DFT results

[LAK on r2SCAN geometries] amorphous In-Ga-Zn oxide (In:Ga:Zn = 2:1:1), In atom (neighbours O at 2.11, 2.17, 2.17, 2.18 and 2.21 Å; nearest metal Ga at 3.11 Å; 2.64 Å from the defect) at an O vacancy with one H 3.4 Å away (charge 0; as H on metal; the missing O was bonded to 3 In and 1 Zn; the metals nearest to the vacant site are Ga at 1.7 Å, In at 1.8 Å, In at 2.3 Å, Zn at 2.9 Å and In at 3.6 Å) (remark: a learned potential made the glass; this form is never the stable one in HSE06): s contribution to the local spin moment in the PAW sphere = 0.004 electrons, p contribution to the atom's net spin in its projector augmented-wave (PAW) sphere = 0.003 electrons, d-projected spin population within the atomic PAW sphere = 0.001 electrons
[r2SCAN] low-density a-InGaZnO4 model with ρ = 4.75 g·cm⁻³, O atom (neighbours Zn at 1.86 Å (which has 4 O), Zn at 1.91 Å (4 O), In at 2.05 Å (3 O); 5.09 Å from the defect) at an O vacancy holding one H (charge 0; as H on metal; the missing O was bonded to 1 Ga and 2 Zn; nearest metals Ga at 1.7 Å, Zn at 2.8 Å, Zn at 2.8 Å, In at 3.0 Å and In at 3.6 Å) (remark: a learned potential made the glass; this form is never the stable one in HSE06): s contribution to the local spin moment in the PAW sphere = 0.007 electrons, p contribution to the atom's net spin in its projector augmented-wave (PAW) sphere = 0.055 electrons
[LAK on r2SCAN geometries] Ga2O3 (amorphous), H atom (neighbours Ga at 1.63 Å (which has 5 O), Ga at 1.65 Å (4 O); nearest O at 2.40 and 2.43 Å) at an O vacancy holding one H (charge 0; as H on metal; the missing O was bonded to 3 Ga; nearest metals Ga at 1.5 Å, Ga at 2.0 Å, Ga at 3.0 Å, Ga at 3.2 Å and Ga at 3.3 Å) (remark: a learned potential made the glass; this form is never the stable one in HSE06): s contribution to the local spin moment in the PAW sphere = 0.000 electrons
[LAK on r2SCAN geometries] Ga-Zn-O in the amorphous phase (Ga:Zn at. ratio 1:5), Zn atom (neighbours O at 1.97, 1.99 and 2.03 Å; nearest metal Zn at 2.54 Å; 4.5 Å from the defect) with the most spin in its sphere at an O vacancy holding one H (charge 0; as H on metal; the missing O was bonded to 2 Ga and 1 Zn; nearest metals Ga at 1.9 Å, Ga at 2.1 Å, Zn at 2.5 Å, Zn at 2.8 Å and Zn at 2.8 Å) (remark: a learned potential made the glass; it may ionize in a larger cell; this form is never the stable one in HSE06): s contribution to the local spin moment in the PAW sphere = 0.089 electrons, p contribution to the atom's net spin in its projector augmented-wave (PAW) sphere = 0.062 electrons, d-projected spin population within the atomic PAW sphere = 0.004 electrons
[LAK on r2SCAN geometries] amorphous In-Ga-Zn-O (In:Ga:Zn = 3:1:1), In atom (neighbours O at 2.09, 2.11, 2.15 and 2.21 Å; nearest metal In at 3.15 Å; 2.01 Å from the defect) with the most spin in its sphere at an O vacancy with one H 3.0 Å away (charge 0; as H on metal; the missing O was bonded to 2 In, 1 Ga and 1 Zn; the metals nearest to the vacant site are In at 2.0 Å, In at 2.1 Å, In at 2.5 Å, Zn at 2.6 Å and Ga at 3.2 Å) (remark: a learned potential made the glass; this form is never the stable one in HSE06): s contribution to the local spin moment in the PAW sphere = 0.085 electrons, p contribution to the atom's net spin in its projector augmented-wave (PAW) sphere = 0.070 electrons, d-projected spin population within the atomic PAW sphere = 0.007 electrons
[LAK on r2SCAN geometries] amorphous In-Ga-Zn-O (In:Ga:Zn = 2:3:1), In atom (neighbours O at 2.12, 2.15, 2.17, 2.21 and 2.38 Å; H at 2.08 Å; nearest metal Ga at 2.92 Å; 2.08 Å from the defect) at an O vacancy with one H 3.3 Å away (charge 0; as H on metal; the missing O was bonded to 2 In, 1 Ga and 1 Zn; the metals nearest to the vacant site are In at 1.9 Å, In at 2.0 Å, In at 2.6 Å, In at 2.8 Å and Ga at 3.4 Å) (remark: a learned potential made the glass; this form is never the stable one in HSE06): s contribution to the local spin moment in the PAW sphere = 0.001 electrons, p contribution to the atom's net spin in its projector augmented-wave (PAW) sphere = 0.000 electrons, d-projected spin population within the atomic PAW sphere = 0.000 electrons
[r2SCAN] Ga-Zn-O in the amorphous phase (Ga:Zn at. ratio 2:1), Zn atom (neighbours O at 1.93, 1.95 and 1.96 Å; nearest metal Zn at 2.86 Å; 1.76 Å from the defect) at an O vacancy (charge +1; the missing O was bonded to 2 Ga and 2 Zn; nearest metals Zn at 1.8 Å, Zn at 1.8 Å, Ga at 2.1 Å, Ga at 2.4 Å and Ga at 3.5 Å) (remark: a learned potential made the glass; this form is never the stable one in HSE06): s contribution to the local spin moment in the PAW sphere = 0.022 electrons, p contribution to the atom's net spin in its projector augmented-wave (PAW) sphere = 0.024 electrons, d-projected spin population within the atomic PAW sphere = 0.015 electrons
[r2SCAN] In-Ga-O in the amorphous phase (In:Ga at. ratio 1:2), Ga atom (neighbours O at 1.82, 1.88 and 1.98 Å; H at 2.13 Å; nearest metal Ga at 3.06 Å; 1.82 Å from the defect) with the most spin in its sphere at an O vacancy holding one H (charge 0; as H on metal; the missing O was bonded to 1 In and 2 Ga; nearest metals Ga at 1.8 Å, Ga at 1.9 Å, In at 2.5 Å, In at 3.3 Å and Ga at 3.4 Å) (remark: a learned potential made the glass; this form is never the stable one in HSE06): s contribution to the local spin moment in the PAW sphere = 0.116 electrons, p contribution to the atom's net spin in its projector augmented-wave (PAW) sphere = 0.092 electrons, d-projected spin population within the atomic PAW sphere = 0.005 electrons
[HSE06 on r2SCAN geometries] amorphous In-Ga-Zn-O (In:Ga:Zn = 1:1:2), Ga atom (neighbours O at 1.83, 1.85, 1.88 and 1.91 Å; nearest metal Zn at 3.17 Å; 4.55 Å from the defect) at an O vacancy holding one H (charge 0; as H on metal; the missing O was bonded to 2 Ga and 1 Zn; nearest metals Ga at 1.5 Å, Zn at 2.0 Å, In at 3.0 Å, Zn at 3.2 Å and Zn at 3.3 Å) (remark: a learned potential made the glass; this form is never the stable one in HSE06): s contribution to the local spin moment in the PAW sphere = 0.006 electrons, p contribution to the atom's net spin in its projector augmented-wave (PAW) sphere = 0.005 electrons, d-projected spin population within the atomic PAW sphere = 0.001 electrons
[LAK on r2SCAN geometries] amorphous In-Zn oxide (In:Zn = 2:1), H atom (neighbours In at 1.81 Å (which has 4 O), In at 2.02 Å (3 O); nearest O at 2.45 and 2.69 Å) at an O vacancy with one H 2.7 Å away (charge 0; as H on metal; the missing O was bonded to 3 In; the metals nearest to the vacant site are In at 1.7 Å, Zn at 2.4 Å, In at 2.5 Å, Zn at 2.5 Å and Zn at 3.2 Å) (remark: a learned potential made the glass; the structure isn't a minimum in HSE06; it may ionize in a larger cell; this form is never the stable one in HSE06): s contribution to the local spin moment in the PAW sphere = 0.044 electrons
[r2SCAN] amorphous In-Ga-Zn oxide (In:Ga:Zn = 2:1:3), O atom (neighbours Zn at 1.85 Å (which has 3 O), Zn at 1.92 Å (4 O), In at 2.09 Å (5 O); 2.56 Å from the defect) at an O vacancy with one H 3.0 Å away (charge 0; as H on metal; the missing O was bonded to 2 In and 2 Zn; the metals nearest to the vacant site are In at 1.8 Å, Zn at 2.1 Å, Zn at 2.1 Å, Zn at 2.5 Å and Zn at 3.4 Å) (remark: a learned potential made the glass; the structure isn't a minimum in HSE06; this form is never the stable one in HSE06): s contribution to the local spin moment in the PAW sphere = 0.005 electrons, p contribution to the atom's net spin in its projector augmented-wave (PAW) sphere = 0.040 electrons